First-principles data

compound	system	functional	remark	mean ICOHP in the starting surface of the carbon–silicon back bonds that remain intact, surface C subsequently bonded to 1 added H [eV]	final-state average ICOHP of the unbroken back bonds to Si of surface C atoms having 1 added H neighbours [eV]
initially unpassivated 4H-SiC(11-20) with 7.5 nm⁻² adsorbed H	1.07 nm² surface cell	r²SCAN+rVV10	from a provisional projection	-8.57	-7.21